DFT results

formula  symmetry  functional  result
SrPdNiZn  R3m  GGA-PBEsol  C13 18.39 GPa; C33 91.82 GPa; C44 7.56 GPa; orientationally averaged unscreened plasma frequency 4.546 eV; ωp (basal plane) 5.096 eV; free-carrier plasma energy in the c direction 3.169 eV
AcInSe2  R-3m  GGA-PBEsol  C13 28.63 GPa; C33 49.21 GPa; C44 22.36 GPa; νH 0.299; longitudinal sound velocity vl (polycrystalline) 3.062 km s⁻¹; polycrystalline transverse sound velocity 1.640 km s⁻¹
MgScTa  I4mm  GGA-PBEsol  C13 40.81 GPa; C33 131.1 GPa; C44 46.50 GPa; orientationally averaged unscreened plasma frequency 2.792 eV; ωp (basal plane) 3.095 eV; free-carrier plasma energy in the c direction 2.059 eV
TaMgN2  R-3m  GGA-PBEsol  C13 105.4 GPa; C33 430.0 GPa; C44 133.8 GPa; orientationally averaged unscreened plasma frequency 5.624 eV; ωp (basal plane) 6.553 eV; free-carrier plasma energy in the c direction 2.998 eV
GaAlN2  R3m  GGA-PBEsol  C13 84.89 GPa; C33 415.8 GPa; C44 96.68 GPa; νH 0.259; empirically estimated Vickers hardness 16.95 GPa; longitudinal sound velocity vl (polycrystalline) 8.531 km s⁻¹
Zn3CdMg2Se6  P3m1  GGA-PBEsol  C13 36.99 GPa; C33 100.6 GPa; C44 14.79 GPa; νH 0.346; longitudinal sound velocity vl (polycrystalline) 4.143 km s⁻¹; polycrystalline transverse sound velocity 2.008 km s⁻¹
CdBeSi2As4  I-4  GGA-PBEsol  C13 54.63 GPa; C33 112.7 GPa; C44 54.52 GPa; νH 0.258; longitudinal sound velocity vl (polycrystalline) 5.282 km s⁻¹; polycrystalline transverse sound velocity 3.016 km s⁻¹
InAl3AsSb3  R3m  GGA-PBEsol  C13 30.49 GPa; C33 101.2 GPa; C44 25.01 GPa; νH 0.279; empirically estimated Vickers hardness 4.256 GPa; longitudinal sound velocity vl (polycrystalline) 4.470 km s⁻¹
Ga2AgLa  R-3m  HSE  C13 43.50 GPa; C33 91.24 GPa; C44 45.33 GPa; νH 0.271; longitudinal sound velocity vl (polycrystalline) 4.112 km s⁻¹; polycrystalline transverse sound velocity 2.304 km s⁻¹
KNaAsH  P3m1  GGA-PBEsol  C13 3.43 GPa; C33 28.93 GPa; C44 4.14 GPa; νH 0.282; longitudinal sound velocity vl (polycrystalline) 3.466 km s⁻¹; polycrystalline transverse sound velocity 1.908 km s⁻¹
GeSi6C7  I-4m2  GGA-PBEsol  C13 134.9 GPa; C33 377.1 GPa; C44 233.4 GPa; νH 0.174; empirically estimated Vickers hardness 27.28 GPa; longitudinal sound velocity vl (polycrystalline) 11.19 km s⁻¹
AuNb3  P4/mmm  r²SCAN  C13 144.8 GPa; C33 240.5 GPa; C44 44.90 GPa; νH 0.374; longitudinal sound velocity vl (polycrystalline) 4.754 km s⁻¹; polycrystalline transverse sound velocity 2.135 km s⁻¹